Relaxed structures from a DFT study of a Si vacancy near the interface of nitrided SiO2 on the polar faces of 4H-SiC

They can include metastable forms and reference structures, such as a clean host or a free molecule. Learned potentials proposed many of the starting structures, and made any amorphous part.

A periodic cell (C83H3N13O62Si121, charge -1, net moment 1 μB), relaxed in HSE06:
282
Lattice="11.0972 0 0 -0.4268 11.089 0 -0.4669 -0.38 26.8402" pbc="T T T"
C 7.986 0.701 0.556
C 2.031 2.055 0.735
C 3.296 7.287 0.714
C 0.218 7.93 0.661
C 10.13 2.942 0.812
C 6.339 6.52 0.775
C 1.218 5.05 0.887
N 8.379 8.787 0.904
N 5.395 9.561 0.872
N 10.542 10.965 0.915
N 5.006 1.375 0.951
N 7.096 3.608 0.995
N 4.197 4.281 0.999
N 9.25 5.824 1.027
N 2.446 10.245 0.964
Si 9.724 1.12 1.342
Si 5.03 7.857 1.322
Si 10.057 9.276 1.285
Si 7.111 10.009 1.279
Si 1.571 0.316 1.388
Si 6.683 1.9 1.38
Si 3.762 2.585 1.393
Si 8.052 7.082 1.429
Si 1.995 8.544 1.352
Si 4.138 10.754 1.393
Si 0.762 3.325 1.454
Si 8.778 4.135 1.462
Si 5.846 4.777 1.462
Si 2.947 5.512 1.451
Si -0.158 6.246 1.485
C 10.313 9.057 3.115
C 6.981 9.998 3.142
C 9.708 1.278 3.182
C 5.001 7.768 3.227
C 2.017 8.488 3.246
C 1.575 0.377 3.27
C 6.704 1.864 3.264
C 3.712 2.592 3.283
C 0.754 3.325 3.316
C 8.822 4.098 3.325
C 5.855 4.831 3.324
C 2.886 5.561 3.315
C -0.111 6.264 3.334
C 7.98 7.06 3.298
C 4.132 10.741 3.275
Si 6.284 0.15 3.9
Si 3.279 0.87 3.909
Si 0.281 1.585 3.908
Si 8.402 2.342 3.911
Si 5.427 3.091 3.915
Si 2.452 3.829 3.929
Si 10.548 4.544 3.935
Si 7.556 5.336 3.939
Si 4.584 6.066 3.922
Si 1.593 6.783 3.921
Si 9.689 7.52 3.922
Si 6.72 8.316 3.884
Si 3.725 9.007 3.881
Si 0.739 9.741 3.892
C 6.27 0.142 5.796
C 3.286 0.875 5.802
C 0.299 1.61 5.795
C 8.407 2.358 5.799
C 5.43 3.097 5.803
C 2.446 3.837 5.812
C 10.548 4.568 5.816
C 7.555 5.33 5.818
C 4.578 6.066 5.808
C 1.587 6.791 5.81
C 9.689 7.536 5.801
C 6.693 8.285 5.786
C 3.711 9.005 5.788
C 0.728 9.736 5.782
C 8.83 10.485 5.883
Si 1.573 0.371 6.401
Si 9.679 1.092 6.379
Si 6.708 1.859 6.42
Si 3.726 2.601 6.416
Si 0.732 3.331 6.413
Si 8.83 4.084 6.41
Si 5.851 4.827 6.426
Si 2.875 5.565 6.42
Si -0.131 6.306 6.412
Si 7.978 7.059 6.421
Si 4.998 7.789 6.423
Si 2.005 8.516 6.425
Si 10.099 9.276 6.392
Si 7.146 10.01 6.393
Si 4.142 10.732 6.417
C 1.581 0.366 8.285
C 9.689 1.119 8.285
C 6.703 1.866 8.314
C 3.731 2.606 8.297
C 0.735 3.341 8.3
C 8.825 4.095 8.287
C 5.846 4.825 8.318
C 2.877 5.565 8.301
C -0.134 6.311 8.292
C 7.98 7.05 8.318
C 4.99 7.78 8.318
C 2.005 8.513 8.327
C 10.124 9.257 8.313
C 7.112 9.996 8.315
C 4.135 10.729 8.318
Si -0.125 -0.102 8.926
Si 7.988 0.63 8.927
Si 4.996 1.368 8.938
Si 2.031 2.08 8.885
Si 10.09 2.841 8.867
Si 7.13 3.595 8.934
Si 4.143 4.33 8.947
Si 1.162 5.099 8.888
Si 9.266 5.81 8.93
Si 6.272 6.552 8.943
Si 8.411 8.783 8.932
Si 5.418 9.499 8.948
Si 3.287 7.283 8.955
Si 0.289 8.026 8.95
Si 2.426 10.238 8.952
C 2.043 2.071 10.749
C 10.083 2.843 10.719
C -0.112 -0.092 10.839
C 7.985 0.639 10.832
C 4.989 1.369 10.836
C 7.136 3.602 10.832
C 1.164 5.112 10.752
C 9.27 5.807 10.835
C 6.273 6.549 10.842
C 8.412 8.785 10.833
C 4.145 4.332 10.859
C 3.277 7.273 10.866
C 0.278 8.02 10.864
C 5.407 9.487 10.853
C 2.419 10.232 10.868
Si 0.73 3.339 11.139
Si 9.706 1.149 11.429
Si 6.698 1.877 11.435
Si 8.864 4.07 11.433
Si 7.989 7.054 11.43
Si 7.116 10.005 11.447
Si 1.585 0.398 11.496
Si 3.702 2.603 11.458
Si 5.864 4.827 11.475
Si 2.842 5.545 11.487
Si -0.123 6.281 11.484
Si 4.983 7.755 11.491
Si 1.982 8.498 11.483
Si 10.115 9.286 11.468
Si 4.136 10.729 11.459
C 0.733 3.333 12.864
C 9.725 1.176 13.332
C 6.681 1.89 13.307
C 7.997 7.064 13.298
C 7.106 10.015 13.337
C 3.685 2.617 13.37
C 8.901 4.055 13.355
C 5.904 4.836 13.393
C 2.822 5.506 13.428
C -0.131 6.256 13.441
C 4.966 7.724 13.416
C 1.964 8.488 13.372
C 10.109 9.318 13.383
C 4.132 10.717 13.352
C 1.588 0.422 13.49
Si 6.252 0.166 13.937
Si 0.355 1.845 13.885
Si 8.405 2.362 13.918
Si 2.208 3.74 13.88
Si -0.375 4.386 13.889
Si 7.664 5.337 13.917
Si 9.676 7.588 13.949
Si 3.681 8.986 13.924
Si 8.8 10.56 13.937
Si 3.331 0.894 14
Si 5.419 3.132 13.983
Si 6.697 8.27 13.962
Si 4.55 5.965 14.052
Si 1.563 6.736 14.077
Si 0.714 9.749 14.06
C 0.731 3.304 15.177
H 6.714 8.266 15.443
O 7.958 5.462 15.532
O 3.483 8.944 15.549
O 3.637 0.977 15.626
O 8.385 2.196 15.559
O 8.546 10.744 15.574
N 6.296 0.418 15.683
N 5.372 3.109 15.749
O 4.547 5.677 15.695
N 9.508 7.784 15.665
N 0.734 9.434 15.809
N 1.627 6.802 15.859
Si 7.917 0.76 16.179
Si 5.054 1.472 16.282
H 0.714 3.276 16.265
Si 2.126 8.444 16.278
Si 8.99 6.33 16.422
Si 5.013 4.498 16.729
O 10.358 5.453 16.7
Si -0.617 8.782 16.689
Si 0.608 6.267 17.172
O 6.125 5.178 17.707
O 8.223 6.778 17.743
O 0.026 7.691 17.719
O 7.912 0.87 17.76
O 3.93 3.934 17.841
O 2.576 8.444 17.809
O 9.787 9.704 17.823
O 4.902 1.52 17.9
Si 6.882 6.348 18.518
O 1.155 5.665 18.6
O 5.964 7.67 18.698
O 0.278 0.668 18.831
Si 3.999 2.586 18.75
O 2.514 1.99 18.956
Si 10.016 10.481 19.215
Si 7.621 0.378 19.258
Si 2.461 8.862 19.346
O 6.028 10.335 19.304
O 2.066 10.428 19.379
Si 1.719 0.749 19.569
Si 5.533 8.839 19.734
O 8.997 -0.256 19.767
O 7.45 5.804 19.921
Si 0.686 6.378 20.021
O 3.942 8.779 19.97
O 7.413 1.72 20.126
O 10.148 6.202 20.125
O 1.426 7.843 20.078
O 4.615 2.78 20.222
O -0.376 9.836 20.563
Si 8.809 5.504 20.748
O 8.924 3.875 20.845
O 6.208 8.466 21.142
O 1.416 0.884 21.166
Si 7.914 2.696 21.328
O 1.209 5.667 21.383
Si 5.127 2.603 21.742
Si 0.209 10.698 21.833
O 6.544 3.379 21.877
O 5.45 1.069 22.166
O 8.564 6.103 22.216
O 7.625 10.403 22.156
O 8.635 1.826 22.487
Si 6.617 9.202 22.504
O 10.525 0.069 22.773
O 3.996 3.108 22.757
O 1.263 9.936 22.797
Si 8.967 0.327 23.008
Si 1.298 5.772 22.991
O 5.341 9.818 23.266
O 7.343 8.138 23.426
O 1.853 4.363 23.514
Si 7.74 6.589 23.497
O 2.325 6.919 23.462
Si 5.297 0.24 23.55
O 6.415 5.685 23.696
O -0.101 6.086 23.719
O 3.735 0.216 23.869
Si 3.193 3.655 24.039
Si 2.041 10.366 24.162
O 8.609 0.008 24.566
O 4.586 7.308 24.636
O 6.148 0.875 24.787
O 4.205 4.676 24.773
Si 5.295 5.863 24.838
O 8.661 6.542 24.799
Si 2.996 7.523 24.795
O 2.568 9.056 24.916
O 1.521 0.143 25.127
O 2.645 2.54 25.07
Si 10.142 6.034 25.095
O -0.044 2.162 25.228
O 8.287 2.355 25.353
Si 7.607 0.863 25.535
O 9.979 4.461 25.463
Si 1.43 1.656 25.705
Si 9.742 2.907 25.846
O 2.58 6.716 26.141
O -0.249 7.109 26.111
O 6.094 5.896 26.227
H 0.792 4.673 26.638

A periodic cell (C83H3N13O62Si121, charge -2, net moment 2 μB), relaxed in HSE06:
282
Lattice="11.0972 0 0 -0.4268 11.089 0 -0.4669 -0.38 26.8402" pbc="T T T"
C 7.99 0.695 0.556
C 2.036 2.058 0.738
C 3.293 7.29 0.727
C 0.205 7.941 0.661
C 10.134 2.945 0.811
C 6.334 6.519 0.781
C 1.216 5.054 0.892
N 8.37 8.776 0.888
N 5.39 9.555 0.869
N 10.554 10.975 0.896
N 5.01 1.372 0.954
N 7.099 3.605 0.997
N 4.199 4.28 1.002
N 9.249 5.823 1.026
N 2.447 10.244 0.967
Si 9.742 1.113 1.328
Si 5.027 7.855 1.336
Si 7.115 9.991 1.271
Si 1.566 0.313 1.393
Si 6.687 1.896 1.385
Si 3.765 2.584 1.4
Si 8.053 7.087 1.431
Si 1.977 8.544 1.372
Si 10.055 9.278 1.35
Si 4.136 10.747 1.4
Si 0.765 3.328 1.46
Si 8.783 4.139 1.467
Si 5.848 4.775 1.468
Si 2.946 5.513 1.457
Si -0.159 6.262 1.497
C 10.248 9.127 3.125
C 6.96 9.99 3.129
C 9.72 1.311 3.164
C 5.011 7.766 3.237
C 1.579 0.371 3.27
C 6.709 1.861 3.269
C 3.716 2.588 3.288
C 0.758 3.32 3.321
C 8.828 4.096 3.328
C 5.862 4.83 3.329
C 2.891 5.558 3.321
C -0.11 6.257 3.344
C 7.99 7.06 3.297
C 2.035 8.489 3.262
C 4.136 10.737 3.281
Si 6.284 0.148 3.908
Si 3.276 0.86 3.91
Si 0.295 1.576 3.91
Si 8.402 2.347 3.92
Si 5.43 3.09 3.918
Si 2.455 3.826 3.931
Si 10.556 4.549 3.937
Si 7.568 5.345 3.938
Si 4.589 6.065 3.925
Si 1.593 6.788 3.918
Si 9.713 7.583 3.888
Si 6.732 8.309 3.887
Si 3.726 9 3.887
Si 0.685 9.716 3.857
C 6.271 0.142 5.803
C 3.286 0.873 5.806
C 0.295 1.607 5.799
C 8.409 2.358 5.806
C 5.431 3.097 5.808
C 2.446 3.835 5.816
C 10.55 4.569 5.821
C 7.559 5.332 5.821
C 4.58 6.066 5.813
C 1.589 6.791 5.813
C 9.691 7.545 5.792
C 6.696 8.289 5.791
C 3.713 9.006 5.796
C 0.721 9.735 5.774
C 8.818 10.494 5.888
Si 1.568 0.361 6.391
Si 9.671 1.069 6.386
Si 6.711 1.857 6.42
Si 3.725 2.599 6.414
Si 0.729 3.328 6.412
Si 8.833 4.084 6.409
Si 5.855 4.829 6.424
Si 2.874 5.567 6.418
Si -0.136 6.317 6.402
Si 7.989 7.067 6.41
Si 5.003 7.793 6.422
Si 1.996 8.523 6.415
Si 10.077 9.297 6.377
Si 7.169 10.019 6.398
Si 4.144 10.731 6.417
C 1.58 0.367 8.286
C 9.692 1.129 8.3
C 6.704 1.867 8.319
C 3.732 2.607 8.3
C 0.736 3.342 8.304
C 8.826 4.097 8.291
C 5.848 4.827 8.321
C 2.877 5.566 8.304
C -0.134 6.314 8.293
C 7.982 7.053 8.318
C 4.99 7.781 8.323
C 2.004 8.514 8.329
C 10.126 9.257 8.32
C 7.104 9.996 8.33
C 4.134 10.73 8.325
Si -0.128 -0.103 8.923
Si 7.99 0.628 8.927
Si 4.997 1.368 8.936
Si 2.03 2.079 8.881
Si 10.09 2.844 8.87
Si 7.132 3.597 8.932
Si 4.143 4.331 8.944
Si 1.161 5.102 8.883
Si 9.266 5.815 8.925
Si 6.275 6.555 8.939
Si 0.286 8.03 8.946
Si 8.412 8.787 8.928
Si 2.423 10.239 8.948
Si 3.286 7.285 8.951
Si 5.418 9.5 8.951
C 10.083 2.849 10.727
C -0.112 -0.09 10.844
C 7.985 0.641 10.838
C 4.99 1.371 10.84
C 2.043 2.072 10.751
C 7.137 3.604 10.836
C 1.164 5.114 10.753
C 9.27 5.809 10.838
C 6.274 6.551 10.845
C 8.412 8.786 10.838
C 4.145 4.334 10.861
C 3.277 7.275 10.868
C 0.28 8.021 10.868
C 5.404 9.487 10.861
C 2.418 10.233 10.871
Si 0.731 3.341 11.137
Si 9.706 1.152 11.427
Si 6.699 1.878 11.434
Si 8.864 4.073 11.432
Si 7.99 7.057 11.428
Si 7.116 10.006 11.445
Si 1.585 0.4 11.493
Si 3.702 2.604 11.455
Si 5.864 4.829 11.472
Si 2.842 5.546 11.483
Si -0.122 6.283 11.48
Si 4.982 7.757 11.489
Si 1.982 8.499 11.481
Si 10.116 9.287 11.464
Si 4.134 10.73 11.458
C 0.735 3.335 12.865
C 9.725 1.179 13.335
C 6.681 1.892 13.31
C 7.997 7.066 13.3
C 7.106 10.016 13.34
C 3.685 2.619 13.373
C 8.901 4.058 13.358
C 5.904 4.838 13.396
C 2.822 5.507 13.43
C -0.131 6.257 13.444
C 4.966 7.726 13.419
C 1.965 8.49 13.376
C 10.11 9.32 13.386
C 4.131 10.719 13.356
C 1.589 0.424 13.494
Si 6.252 0.168 13.936
Si 0.356 1.847 13.885
Si 8.405 2.365 13.918
Si 2.209 3.742 13.88
Si -0.375 4.387 13.888
Si 7.664 5.339 13.917
Si 9.677 7.59 13.947
Si 3.682 8.988 13.925
Si 8.8 10.562 13.936
Si 3.33 0.896 14
Si 5.419 3.134 13.982
Si 6.698 8.271 13.962
Si 4.55 5.967 14.05
Si 1.563 6.737 14.075
Si 0.715 9.752 14.059
C 0.731 3.307 15.179
H 6.715 8.265 15.444
O 7.956 5.464 15.536
O 3.636 0.979 15.629
O 8.384 2.198 15.562
O 3.485 8.945 15.552
O 8.547 10.746 15.576
N 6.296 0.419 15.685
O 4.546 5.679 15.698
N 9.51 7.785 15.666
N 5.372 3.11 15.75
N 0.735 9.437 15.812
N 1.626 6.803 15.862
Si 7.917 0.762 16.177
Si 5.054 1.473 16.281
H 0.714 3.279 16.267
Si 2.126 8.445 16.276
Si 8.989 6.332 16.421
Si 5.013 4.499 16.727
O 10.355 5.455 16.707
Si -0.615 8.783 16.689
Si 0.607 6.27 17.173
O 6.124 5.179 17.709
O 8.222 6.782 17.743
O 0.026 7.693 17.722
O 7.913 0.871 17.759
O 3.931 3.936 17.843
O 2.576 8.445 17.809
O 9.787 9.704 17.825
O 4.903 1.52 17.9
Si 6.883 6.348 18.517
O 1.156 5.668 18.601
Si 4.001 2.586 18.75
O 5.963 7.67 18.7
O 0.28 0.67 18.828
O 2.515 1.992 18.955
Si 10.018 10.483 19.215
Si 7.622 0.38 19.257
Si 2.461 8.864 19.345
O 6.031 10.335 19.304
O 2.068 10.431 19.378
Si 1.72 0.751 19.569
Si 5.534 8.84 19.736
O 9 -0.251 19.766
O 7.452 5.803 19.918
Si 0.687 6.379 20.023
O 3.943 8.781 19.968
O 7.413 1.724 20.122
O 10.148 6.203 20.126
O 1.426 7.845 20.078
O 4.617 2.778 20.221
O -0.374 9.84 20.562
O 8.924 3.876 20.845
Si 8.808 5.505 20.752
O 6.209 8.465 21.142
O 1.415 0.888 21.164
Si 7.913 2.697 21.328
O 1.213 5.668 21.381
Si 5.127 2.602 21.743
Si 0.21 10.702 21.836
O 6.543 3.382 21.872
O 5.458 1.07 22.165
O 8.558 6.107 22.214
O 7.63 10.399 22.15
O 8.632 1.823 22.482
Si 6.62 9.201 22.506
O 10.523 0.073 22.769
O 3.992 3.104 22.752
O 1.265 9.939 22.794
Si 8.963 0.325 23.011
Si 1.292 5.771 22.995
O 5.344 9.821 23.261
O 7.344 8.135 23.425
O 1.855 4.361 23.505
Si 7.741 6.587 23.506
O 2.308 6.922 23.469
Si 5.301 0.242 23.553
O 6.419 5.68 23.698
O -0.115 6.072 23.704
O 3.737 0.218 23.856
Si 3.191 3.652 24.039
Si 2.045 10.369 24.163
O 8.602 -0.001 24.561
O 4.583 7.304 24.599
O 6.152 0.876 24.785
O 4.207 4.672 24.763
Si 5.292 5.865 24.837
O 8.666 6.542 24.8
Si 2.997 7.522 24.799
O 2.578 9.059 24.907
O 1.524 0.147 25.121
O 2.645 2.535 25.063
Si 10.147 6.03 25.101
O -0.04 2.16 25.226
O 8.295 2.345 25.348
O 9.975 4.454 25.448
Si 7.61 0.858 25.546
Si 1.43 1.656 25.715
Si 9.745 2.905 25.851
O 2.606 6.718 26.145
O -0.224 7.09 26.102
O 6.08 5.907 26.227
H 0.793 4.677 26.643

A periodic cell (C83H3N13O62Si121, charge -3, net moment 1 μB), relaxed in HSE06:
282
Lattice="11.0972 0 0 -0.4268 11.089 0 -0.4669 -0.38 26.8402" pbc="T T T"
C 7.985 0.709 0.56
C 2.033 2.063 0.741
C 3.296 7.296 0.736
C 0.206 7.952 0.671
C 10.132 2.963 0.797
C 6.335 6.528 0.791
C 1.216 5.06 0.895
N 8.369 8.789 0.895
N 5.388 9.561 0.87
N 10.553 10.983 0.903
N 5.004 1.377 0.953
N 7.099 3.612 0.995
N 4.199 4.285 1.003
N 9.251 5.838 1.023
N 2.446 10.248 0.967
Si 5.03 7.865 1.347
Si 7.118 10.007 1.277
Si 1.554 0.314 1.401
Si 9.736 1.132 1.401
Si 6.688 1.902 1.39
Si 3.762 2.586 1.404
Si 8.057 7.1 1.439
Si 1.976 8.551 1.38
Si 10.057 9.295 1.368
Si 4.132 10.752 1.404
Si 0.754 3.334 1.468
Si 8.79 4.145 1.473
Si 5.85 4.779 1.472
Si 2.945 5.517 1.462
Si -0.159 6.271 1.504
C 10.263 9.098 3.13
C 6.948 9.992 3.13
C 9.69 1.254 3.18
C 5.016 7.77 3.246
C 1.57 0.371 3.274
C 6.71 1.869 3.268
C 3.715 2.59 3.291
C 0.764 3.317 3.326
C 8.82 4.111 3.332
C 5.861 4.834 3.333
C 2.895 5.56 3.325
C -0.106 6.246 3.349
C 7.991 7.067 3.304
C 2.043 8.489 3.269
C 4.135 10.742 3.286
Si 6.287 0.159 3.905
Si 3.263 0.862 3.907
Si 0.227 1.562 3.877
Si 8.445 2.324 3.883
Si 5.435 3.09 3.915
Si 2.449 3.825 3.928
Si 10.555 4.537 3.931
Si 7.571 5.348 3.936
Si 4.59 6.067 3.925
Si 1.593 6.787 3.917
Si 9.723 7.574 3.889
Si 6.739 8.315 3.891
Si 3.73 9.003 3.889
Si 0.68 9.713 3.857
C 6.274 0.137 5.806
C 3.284 0.87 5.808
C 0.289 1.598 5.791
C 8.412 2.35 5.796
C 5.431 3.094 5.809
C 2.445 3.831 5.818
C 10.55 4.561 5.822
C 7.559 5.327 5.824
C 4.58 6.063 5.817
C 1.59 6.786 5.817
C 9.694 7.533 5.798
C 6.696 8.283 5.798
C 3.715 9.003 5.802
C 0.721 9.727 5.779
C 8.818 10.465 5.918
Si 1.56 0.359 6.379
Si 9.668 1.051 6.366
Si 6.72 1.855 6.408
Si 3.725 2.595 6.408
Si 0.724 3.313 6.4
Si 8.833 4.07 6.398
Si 5.857 4.824 6.42
Si 2.873 5.561 6.414
Si -0.135 6.306 6.399
Si 7.991 7.061 6.408
Si 5.004 7.789 6.421
Si 1.995 8.519 6.413
Si 10.074 9.287 6.379
Si 7.175 10.01 6.402
Si 4.146 10.73 6.413
C 1.579 0.361 8.284
C 9.69 1.121 8.3
C 6.705 1.862 8.318
C 3.732 2.601 8.302
C 0.736 3.334 8.305
C 8.827 4.091 8.29
C 5.848 4.821 8.323
C 2.878 5.56 8.307
C -0.131 6.305 8.296
C 7.982 7.047 8.322
C 4.99 7.775 8.328
C 2.006 8.507 8.333
C 10.132 9.244 8.332
C 7.098 9.989 8.342
C 4.133 10.725 8.327
Si -0.129 -0.11 8.916
Si 7.991 0.622 8.922
Si 4.998 1.363 8.931
Si 2.029 2.072 8.876
Si 10.089 2.834 8.864
Si 7.133 3.59 8.926
Si 4.144 4.325 8.94
Si 1.16 5.092 8.88
Si 9.267 5.807 8.92
Si 6.276 6.55 8.936
Si 3.286 7.279 8.948
Si 0.289 8.022 8.947
Si 8.414 8.783 8.925
Si 2.422 10.234 8.943
Si 5.416 9.495 8.952
C 10.083 2.843 10.727
C -0.112 -0.096 10.846
C 7.984 0.635 10.841
C 4.99 1.365 10.841
C 2.044 2.066 10.751
C 7.137 3.598 10.836
C 1.165 5.107 10.755
C 9.271 5.803 10.839
C 6.274 6.546 10.847
C 8.412 8.78 10.842
C 4.146 4.328 10.863
C 3.278 7.268 10.871
C 0.282 8.012 10.875
C 5.402 9.481 10.867
C 2.418 10.227 10.873
Si 0.73 3.334 11.133
Si 9.706 1.146 11.422
Si 6.699 1.872 11.43
Si 8.865 4.067 11.427
Si 7.99 7.051 11.425
Si 7.115 10 11.441
Si 1.584 0.393 11.488
Si 3.702 2.598 11.451
Si 5.865 4.823 11.468
Si 2.842 5.54 11.48
Si -0.121 6.276 11.477
Si 4.982 7.751 11.488
Si 1.982 8.493 11.48
Si 10.116 9.281 11.46
Si 4.133 10.725 11.456
C 0.735 3.329 12.864
C 9.725 1.173 13.336
C 6.681 1.887 13.311
C 7.998 7.06 13.302
C 7.106 10.011 13.342
C 3.686 2.614 13.374
C 8.901 4.052 13.359
C 5.904 4.833 13.397
C 2.822 5.502 13.432
C -0.131 6.25 13.447
C 4.966 7.72 13.422
C 1.966 8.485 13.38
C 10.11 9.314 13.387
C 4.131 10.714 13.358
C 1.589 0.419 13.497
Si 6.252 0.162 13.934
Si 0.355 1.841 13.883
Si 8.405 2.36 13.914
Si 2.208 3.736 13.878
Si -0.375 4.381 13.885
Si 7.664 5.334 13.915
Si 9.677 7.584 13.944
Si 3.683 8.983 13.925
Si 8.8 10.557 13.934
Si 3.33 0.891 14
Si 5.419 3.129 13.979
Si 4.55 5.962 14.049
Si 6.698 8.266 13.961
Si 1.563 6.731 14.073
Si 0.715 9.747 14.057
C 0.73 3.302 15.178
H 6.716 8.26 15.444
O 7.957 5.458 15.537
O 3.636 0.976 15.631
O 8.384 2.195 15.561
O 3.487 8.939 15.555
O 8.547 10.741 15.577
N 6.296 0.415 15.686
O 4.547 5.676 15.7
N 9.512 7.78 15.667
N 5.373 3.107 15.752
N 0.736 9.433 15.814
N 1.625 6.798 15.865
Si 7.917 0.758 16.174
Si 5.054 1.47 16.279
H 0.713 3.275 16.266
Si 2.126 8.441 16.274
Si 8.988 6.329 16.421
Si 5.013 4.495 16.725
O 10.352 5.452 16.717
Si -0.614 8.779 16.688
Si 0.605 6.268 17.176
O 6.121 5.177 17.713
O 8.217 6.783 17.74
O 0.024 7.691 17.725
O 7.914 0.871 17.757
O 3.93 3.934 17.843
O 2.574 8.443 17.809
O 9.79 9.702 17.826
O 4.902 1.518 17.9
Si 6.88 6.35 18.517
O 1.155 5.668 18.606
Si 3.999 2.584 18.748
O 5.959 7.671 18.7
O 0.274 0.672 18.826
O 2.511 1.991 18.948
Si 10.016 10.482 19.215
Si 7.62 0.382 19.254
Si 2.457 8.865 19.343
O 6.027 10.338 19.297
O 2.063 10.432 19.372
Si 1.715 0.752 19.566
Si 5.532 8.844 19.735
O 8.995 -0.257 19.762
O 7.451 5.809 19.919
Si 0.685 6.38 20.029
O 3.94 8.786 19.965
O 7.413 1.726 20.116
O 10.146 6.204 20.128
O 1.423 7.849 20.077
O 4.61 2.776 20.22
O -0.374 9.845 20.563
O 8.919 3.878 20.839
Si 8.805 5.508 20.756
O 6.208 8.475 21.14
O 1.411 0.894 21.159
Si 7.908 2.699 21.327
O 1.214 5.674 21.384
Si 5.121 2.606 21.746
Si 0.208 10.709 21.84
O 6.537 3.389 21.862
O 7.631 10.405 22.149
O 5.458 1.077 22.164
O 8.555 6.106 22.217
O 8.628 1.826 22.477
Si 6.619 9.208 22.508
O 3.985 3.112 22.748
O 10.518 0.083 22.765
O 1.267 9.95 22.792
Si 8.958 0.331 23.021
Si 1.291 5.782 23.002
O 5.342 9.829 23.256
O 7.343 8.137 23.417
O 1.855 4.371 23.506
Si 7.744 6.59 23.514
O 2.309 6.934 23.469
Si 5.305 0.251 23.559
O 6.425 5.681 23.705
O -0.117 6.092 23.698
O 3.738 0.228 23.849
Si 3.188 3.657 24.045
Si 2.047 10.38 24.166
O 8.596 -0.001 24.564
O 4.586 7.307 24.577
O 6.16 0.885 24.78
O 4.211 4.676 24.757
Si 5.293 5.871 24.842
O 8.674 6.564 24.801
Si 3.004 7.531 24.801
O 2.588 9.069 24.898
O 1.522 0.157 25.114
O 2.643 2.538 25.06
Si 10.152 6.041 25.107
O -0.037 2.172 25.216
O 8.301 2.348 25.331
O 9.975 4.462 25.419
Si 7.616 0.867 25.566
Si 1.424 1.664 25.726
Si 9.747 2.916 25.853
O 2.625 6.729 26.147
O -0.213 7.096 26.103
O 6.073 5.925 26.23
H 0.792 4.681 26.646
